DFT results

Hf<sub>2</sub>FeNi in P4/mmm, no. 123; DFT-r2SCAN; resistivity times mean free path along worst axis: 10.9 ×10⁻¹⁶ Ω m²; spin polarisation of current: 39 %
La<sub>2</sub>Pd<sub>17</sub> in R-3m, no. 166; DFT-r2SCAN; mean Bader charge (La): 1.73 e; mean Bader charge (Pd): -0.20 e
ordered KTe<sub>0.5</sub>S<sub>1.5</sub> in P2<sub>1</sub>/c, no. 14; r2SCAN+rVV10; nearest neighbours (Te–S): 2.35 Å; nearest neighbours (K–S): 3.12 Å
C<sub>6</sub>H<sub>16</sub>Br<sub>4</sub>Cu<sub>2</sub>N<sub>2</sub> in P2<sub>1</sub>/c, no. 14; r2SCAN+rVV10; nearest neighbours (N–H): 1.03 Å; nearest neighbours (H–C): 1.09 Å; nearest neighbours (H–Br): 2.31 Å; nearest neighbours (Cu–Br): 2.44 Å
Na<sub>2</sub>AgCdBr<sub>6</sub> in P1, no. 1; r2SCAN+rVV10 shifted to the HSE06 gap; refractive index at 589 nm (at 26° from a): 1.89; refractive index at 589 nm (at 46° from c): 1.79; refractive index at 589 nm (at 35° from b): 2.13
Sc<sub>2</sub>Pt<sub>2</sub>Ga in C2/c, no. 15; DFT-r2SCAN; permittivity at 633 nm (ε1): -2.0; permittivity at 633 nm (ε2): 15
Ba<sub>2</sub>LaFe<sub>2</sub>O<sub>7</sub> in I4/mmm, no. 139; r2SCAN+U; colour CIELAB (L*): 44; colour CIELAB (a*): 1; colour CIELAB (b*): -8; colour CIELAB (C*): 8
CsTl<sub>2</sub>AgI<sub>4</sub> in Cmcm, no. 63; r2SCAN+rVV10; nearest neighbours (Ag–I): 2.84 Å; nearest neighbours (Tl–I): 3.39 Å; nearest neighbours (Cs–I): 3.82 Å
V3Mn in Pm-3n; DFT-r2SCAN; site moments (V): -0.39 μB; site moments (Mn): 2.54 μB
SrMnCuAs2 in I-4m2; DFT-r2SCAN; interband ε2 (0.5 eV): 17; interband ε2 (0.75 eV): 17; interband ε2 (1 eV): 9.6; interband ε2 (1.25 eV): 6.9; interband ε2 (1.5 eV): 6.7; interband ε2 (2 eV): 6.1
KCaBiCl<sub>6</sub> in P-31c, no. 163; r2SCAN+rVV10; electron mass (in the ab plane): 2.4 m_e; electron mass (along c): 7.0 m_e
Cr<sub>2</sub>Ni<sub>13</sub> in P-1, no. 2; DFT-r2SCAN; nearest neighbours (Ni–Ni): 2.44 Å; nearest neighbours (Cr–Ni): 2.47 Å
Tl<sub>3</sub>PbZn<sub>2</sub>F<sub>9</sub> in P-3m1, no. 164; DFT-r2SCAN; distance to the next valence band: 0.43 eV
Nb<sub>12</sub>ZnGa<sub>3</sub> in Pmmm, no. 47; DFT-r2SCAN; permittivity at 633 nm (ε1): -3.5; permittivity at 633 nm (ε2): 30
C<sub>18</sub>S<sub>2</sub>F<sub>10</sub> in P-1, no. 2; r2SCAN+rVV10 shifted to the HSE06 gap; refractive index at long wavelengths: 1.97; electronic permittivity: 3.90; refractive index at 589 nm: 2.11; birefringence at long wavelengths: 0.802; birefringence at 589 nm: 0.997; Abbe number: 8.0
SrTa<sub>3</sub>Se<sub>6</sub> in P6<sub>3</sub>/mcm, no. 193; r2SCAN+rVV10; states at the Fermi level per eV per atom of its element (Sr 4d): 0.12; states at the Fermi level per eV per atom of its element (Ta 5d): 0.95; states at the Fermi level per eV per atom of its element (Se 4p): 0.089